Calculated properties

With r²SCAN, we obtain for WO2F in P4/mmm an average volume per atom of 14.4 Å3/atom.
With r²SCAN, we obtain for NbTa₂C₂P in P6₃/mmc a calculated VBM–CBM gap of 0.00 eV.
With r²SCAN+rVV10, we obtain for ordered InSe₀.₅S₀.₅ in P6₃mc an average volume per atom of 28.0 Å3/atom.
Calculations on a neutral O vacancy in Ac2Sn2O7 in Fd-3m with r²SCAN yield a vacancy-induced Δμ_tot of 0.00 Bohr magnetons.
Calculations on PbBe₄Hf₁₂Si₈Te₄ in C2/m with r²SCAN+rVV10 yield an average volume per atom of 18.7 Å3/atom.
With the study of doping limits (r²SCAN, against HSE06's band edges), we obtain for Zr₂Tl₄Si₃O₁₂ in R3̄c a lowest Fermi level attainable by p-type doping, referenced to the VBM of 0.17 eV and an E_CBM − E_pin for n-type doping of 1.33 eV.
With r²SCAN, we obtain for a neutral In vacancy in chalcopyrite InAlAs2 in I-42d a vacancy-induced Δμ_tot of 3 Bohr magnetons.
Calculations on CsIr4Al3Sb in P4/nmm with r²SCAN+rVV10 yield a bulk modulus of 56 GPa.
With r²SCAN+rVV10, we obtain for In₄Pt₃Cs₂Sb in R3̄m a formation enthalpy of -0.33 eV atom⁻¹.
With r²SCAN, we obtain for Ta2Co3Si in P63/mmc a root mean square Fermi velocity of 2.09 10⁵ m/s, an intraband plasma frequency for a-axis polarisation of 2.84 eV, a b-axis plasma frequency of 2.84 eV and an intraband plasma frequency for c-axis polarisation of 3.07 eV.
Calculations on Ga₂Se₅ in C2/m with rev-vdW-DF2 yield a density ρ of 5.08 g cm⁻³ and a formation energy with respect to competing phases of 20 meV atom⁻¹.
Calculations on Mg₄Li₃NaSb₄O₁₆ in C2 with HSE yield a calculated VBM–CBM gap of 4.03 eV.
Calculations on Zr₁₁Lu₁₂PO₄₁N (312) in P1 with r²SCAN yield a surface energy γ of 0.98 J/m².
With GGA-PBEsol, we obtain for Cd₇Cu₄Na in P4/mbm a density ρ of 8.14 g cm⁻³, a formation energy with respect to competing phases of 101 meV atom⁻¹ and an electronic DOS g(EF) of 0.38 per eV per atom.
With r²SCAN+rVV10, we obtain for Cu2HgSiSe2S2 in C2 a density ρ of 5.85 g cm⁻³, a formation energy with respect to competing phases of 21 meV atom⁻¹ and a cohesive energy (E_coh) of 3.59 eV atom⁻¹.
Calculations on Pt₂Mo in P2/m with r²SCAN yield a formation enthalpy of -0.26 eV atom⁻¹.
Calculations on the (21-31) surface of Sr3LuScO6 in R-3c with r²SCAN yield a surface energy γ of 1.24 J/m².
With r²SCAN, we obtain for V₂ScO₄ in I4₁/amd a formation enthalpy of -2.95 eV atom⁻¹.
With r²SCAN, we obtain for OsSi₂P₄ (102̄) in P2₁ a surface energy γ of 1.41 J/m².
With r²SCAN+rVV10, we obtain for BiCa₄I₅ in C2/m a net spin moment of 0.00 μ_B/atom.
With r²SCAN, we obtain for Zn₄Ir₇As₆ in Im3̄m a density ρ of 13.04 g cm⁻³, a cohesive energy (E_coh) of 4.45 eV atom⁻¹ and an electronic DOS g(EF) of 0.444 per eV per atom.
Calculations on Pd7PtIn2Al2 in Pm with RPBE (remark: +1.45 eV on another face) yield a RPBE adsorption energy difference ΔE_O − ΔE_CO of 1.66 eV.
Calculations on Hf₂₂LiRb₇Te₄₈ in P1 with r²SCAN+rVV10 yield a G-modulus of 17 GPa and a Young's modulus of elasticity of 42 GPa.
Calculations on ZnPdO3 in R-3 with r²SCAN yield a calculated minimum direct band gap of 1.63 eV and a calculated band gap including spin-orbit coupling of 1.52 eV.